Simulation summary

Task: estimate the DFT (r2SCAN) result for ZnCd2MgS4 in R3m, No. 160.
Answer: directional harmonic mean hole mass ⟨1/mh*⟩⁻¹ 0.508 mₑ

Task: estimate the DFT (LDA) result for MgHgS2 in Cm.
Answer: directional harmonic mean hole mass ⟨1/mh*⟩⁻¹ 1.158 mₑ

Task: estimate the HSE06+D3 result for YHBrI in P-3m1, No. 164 (remark: doubtful: differences from other cells or methods may come from unequal k-meshes, smearings or other settings).
Answer: directional harmonic mean hole mass ⟨1/mh*⟩⁻¹ 0.955 mₑ

Task: estimate the DFT (r2SCAN) result for Hf2SSe3 in P2/m, No. 10.
Answer: directional harmonic mean hole mass ⟨1/mh*⟩⁻¹ 0.287 mₑ

Task: estimate the DFT (r2SCAN) result for Pb4MgSe5 in C2/m, No. 12.
Answer: directional harmonic mean hole mass ⟨1/mh*⟩⁻¹ 0.194 mₑ

Task: estimate the HISS result for BaCaTi2O6 in Pmm2.
Answer: directional harmonic mean hole mass ⟨1/mh*⟩⁻¹ 1.165 mₑ

Q: What does DFT (r2SCAN) give for Sn2Te5 in C2/m, No. 12?
A: The directional harmonic mean hole mass ⟨1/mh*⟩⁻¹ is 0.126 mₑ.

Task: estimate the HSE06+D3(BJ) result for Ga5AlTe6 in Cm, No. 8.
Answer: directional harmonic mean hole mass ⟨1/mh*⟩⁻¹ 0.221 mₑ, largest normal-mode wavenumber at the simulation cell's Brillouin-zone center 394.1 cm⁻¹, mixing enthalpy with respect to R-3m GaTe and R-3m AlTe -3.507 meV/atom and νH 0.225

Q: What does DFT (r2SCAN) give for Ni2ZrCaSb2 in R3m, No. 160 (remark: doubtful: the gap is so narrow that the bands may be inverted)?
A: The directional harmonic mean hole mass ⟨1/mh*⟩⁻¹ is 0.437 mₑ.

Task: estimate the optB88-vdW+U result for Zn2Ca2S3O in Pmm2, No. 25.
Answer: directional harmonic mean hole mass ⟨1/mh*⟩⁻¹ 0.531 mₑ

Q: What does DFT (PBEsol) give for Zn2HgS3 in R3m, No. 160?
A: The directional harmonic mean hole mass ⟨1/mh*⟩⁻¹ is 0.307 mₑ, the Hill shear modulus is 25.71 GPa, the isotropic Young's modulus in the Voigt–Reuss–Hill (VRH) scheme is 68.72 GPa, the c11 is 101.0 GPa and the c12 is 51.80 GPa.

Q: What does DFT (r2SCAN) give for Hg2Cd3STe4 in P1, No. 1?
A: The directional harmonic mean hole mass ⟨1/mh*⟩⁻¹ is 0.106 mₑ.

Q: What does DFT (r2SCAN) give for HgZn5Te6 in P31m, No. 157?
A: The directional harmonic mean hole mass ⟨1/mh*⟩⁻¹ is 0.236 mₑ and the mixing enthalpy with respect to P63mc ZnTe and P63mc HgTe is 3.741 meV/atom.

Task: estimate the DFT (PBEsol) result for Ir2Na2RbK3Br12 in Cm, No. 8 (remark: doubtful).
Answer: directional harmonic mean hole mass ⟨1/mh*⟩⁻¹ 2.444 mₑ

Task: estimate the N12 result for an isolated sheet of Sn2CaS5 in Pmmn, No. 59 (thickness 1 layer) (remark: doubtful).
Answer: directional harmonic mean hole mass ⟨1/mh*⟩⁻¹ 0.731 mₑ

Task: estimate the DFT (r2SCAN) result for TaCsCl6 in C2/m, No. 12 (remark: doubtful).
Answer: directional harmonic mean hole mass ⟨1/mh*⟩⁻¹ 3.395 mₑ